Pb2Al2Hf8N5 (P-3m1)
functional: r2SCAN meta-GGA
density: 11.80 g/cm³
cohesive energy: 6.36 eV per atom
total DOS at the Fermi energy: 0.397 per eV per atom

CuSrBaH5 (Ama2)
functional: r2SCAN+rVV10
magnetic moment: 0.00 Bohr magnetons per atom

Ca2Li3PN4 (P-3m1)
functional: r2SCAN meta-GGA
electronic part of the relative permittivity at the r²SCAN level: 4.86

Sn3GeSe4 (Pm)
functional: r2SCAN+rVV10
density: 5.85 g/cm³
energy relative to the most stable decomposition products: 14 meV atom⁻¹
cohesive energy: 3.54 eV per atom

(0001) In4CdAs4Te surface (P-3m1)
functional: r2SCAN+rVV10
surface energy per unit area: 0.22 J/m2

Al5GaSb4As2 (P-4m2)
functional: r2SCAN+rVV10
volume: 26.8 Å³ per atom

Zr2Ge3 (Pmmn)
functional: r2SCAN meta-GGA
density: 7.17 g/cm³
energy relative to the most stable decomposition products: 32 meV atom⁻¹
cohesive energy: 5.30 eV per atom
total DOS at the Fermi energy: 0.31 per eV per atom

AlNbSe2I5 (C2/m)
functional: r2SCAN+rVV10
bulk modulus: 14 GPa

Co4KSi8 (P-3m1)
functional: r2SCAN meta-GGA
formation energy per atom: -0.30 eV per atom

(010) SnIn2MgN4 surface (Pmn21)
functional: r2SCAN+rVV10
adsorption energy (Ead) of an intact H2O molecule with the exchange-correlation functional employed: -0.87 eV

RhNaSi2O6 (C2/c)
functional: r2SCAN meta-GGA
shear modulus μ: 72 GPa

B4AsP3 (I-42m)
functional: an optimally tuned hybrid (PBE-based, with a spin-orbit correction)
theoretical difference between the minimum direct gap and the fundamental gap with the optimally tuned hybrid functional: 0.16 eV

IrBa3O6 (P21/c)
functional: HSE06 hybrid DFT
theoretical band gap: 1.88 eV

V8Sn2PaGdO28 (P-1)
functional: r2SCAN meta-GGA
volume: 17.4 Å³ per atom

(10-10) Pt5K surface (P6/mmm), same orientation, cut at a different position
functional: r2SCAN meta-GGA
surface energy per unit area: 1.24 J/m2

(110) AlGaZnHf surface (Pmmm)
functional: r2SCAN meta-GGA
surface energy per unit area: 1.68 J/m2

Mg2P7Br (P-31m)
functional: r2SCAN meta-GGA
density: 1.98 g/cm³
energy relative to the most stable decomposition products: 100 meV atom⁻¹
cohesive energy: 3.30 eV per atom

(100) MgCs4Se3 surface (P-1)
functional: HSE06, as a correction to r2SCAN+rVV10
remark: about 0.8 eV less on a face of like energy
ionisation energy (IE) of the most stable crystal face calculated with HSE06: 4.05 eV
electron affinity (EA) from the HSE06 hybrid functional: 0.97 eV

Lu2OCl4 (Pnna)
functional: r2SCAN meta-GGA
theoretical direct band gap: 5.14 eV

Tc2Ti15Pb2Ca13O48 (P1)
functional: r2SCAN meta-GGA
density: 4.80 g/cm³
energy relative to the most stable decomposition products: 47 meV atom⁻¹
cohesive energy: 6.31 eV per atom

Tl3La5 (I4/mcm)
functional: r2SCAN meta-GGA
theoretical band gap: 0.00 eV

tetragonal BaO2 (I4/mmm)
functional: the study of doping limits (r2SCAN, against HSE06's band edges)
p-type pinning level E_pin − E_VBM: 0.20 eV

Al2Se3 (Cc), (201) surface
functional: r2SCAN meta-GGA
surface energy per unit area: 0.41 J/m2

ZrHf4C4 (I4/m)
functional: r2SCAN meta-GGA
bulk modulus: 201 GPa

(321) Zn11Sr surface (I41/amd)
functional: r2SCAN meta-GGA
surface energy per unit area: 1.10 J/m2

Ba2Na2CsH5Cl2 (I4/mmm)
functional: HSE06 hybrid DFT
theoretical band gap: 4.37 eV

AlS (P-62c)
functional: rev-vdW-DF2
density: 2.18 g/cm³
energy relative to the most stable decomposition products: 29 meV atom⁻¹

VTl3O4 (I-42m)
functional: r2SCAN meta-GGA
magnetic moment: 0.00 Bohr magnetons per atom

brookite TiO2 (Pbca), ion: O, by: vacancy, directions: 1
functional: a learned potential (on structures that it relaxed and DFT didn't)
activation energy for oxygen migration by the vacancy mechanism along the most favourable path, from a machine-learned interatomic potential: 1.36 eV

hexagonal Ni3N
functional: r2SCAN meta-GGA
density: 8.22 g/cm³
energy relative to the most stable decomposition products: 31 meV atom⁻¹
cohesive energy: 4.66 eV per atom
total DOS at the Fermi energy: 0.53 per eV per atom
experimental value: Ni3N (hexagonal, P6322): density 7.66 g/cm³

Zr6Ni7Sn6 (P-4m2), (103) surface, no spin
functional: r2SCAN meta-GGA
surface energy per unit area: 1.83 J/m2

SnBa2Se3F2 (Pnma), substitutional potassium on the barium site
functional: the study of a defect (r2SCAN+rVV10, against HSE06's band edges, with one trapped carrier's self-interaction removed)
ΔEf of the defect at midgap under optimal growth conditions for its formation: 0.22 eV